CCSD(T)//ωB97X-D3(BJ) gives the gas-phase electron-impact dissociative ionization e + AsOI2 → AsI2⁺ + O + 2e (remark: not checked against measurements) a thermochemical reaction threshold ΔE(0 K) of 11.47 eV.

r2SCAN-D4//ωB97X-D3(BJ) gives the gas-phase dissociative ionization e⁻ + AsMe2(NCO) → AsMe(NCO)⁺ + CH3 + 2 e⁻ (remark: not checked against measurements) a thermochemical reaction threshold ΔE(0 K) of 10.49 eV.

ωB97M-V//ωB97X-D3(BJ) gives the gas-phase dissociative electron attachment e⁻ + Ge(OH)(OiPr) → Ge(OH) + OiPr⁻ (remark: not checked against measurements) a thermochemical reaction threshold ΔE(0 K) of 2.30 eV.

PBE0-D3(BJ)//ωB97X-D3(BJ) gives the gas-phase ion-pair dissociation e⁻ + GaH3(C2H4) → GaH2(C2H4)⁺ + H⁻ + e⁻ (remark: not checked against measurements) a thermochemical reaction threshold ΔE(0 K) of 8.82 eV.

r2SCAN-D4//ωB97X-D3(BJ) gives the gas-phase electron-impact dissociative ionization SiH3(OAc) + e⁻ → OAc⁺ (rearranged) + SiH3 + 2e⁻ (remark: not checked against measurements) a thermochemical reaction threshold ΔE(0 K) of 12.38 eV.

CCSD(T)//ωB97X-D3(BJ) gives the gas-phase dissociative electron attachment e⁻ + RhMeCl2 → RhCl2 + CH3⁻ (remark: not checked against measurements; a ground state's spin is unsure) a thermochemical reaction threshold ΔE(0 K) of 2.00 eV.

B2GP-PLYP-D3(BJ)//ωB97X-D3(BJ) predicts that the appearance of H⁺ from gaseous AlH(NiPr2) under electron impact (co-products: Al(NiPr2) + 2 e⁻) (remark: not checked against measurements) has a thermochemical reaction threshold ΔE(0 K) of 15.30 eV.

PBE0-D3(BJ)//ωB97X-D3(BJ) predicts that the gas-phase dissociative ionization e⁻ + EtOH → OEt + H⁺ + 2 e⁻ (parent molecule: ethanol) (remark: a structure keeps a stray imaginary mode) has a thermochemical reaction threshold ΔE(0 K) of 17.80 eV.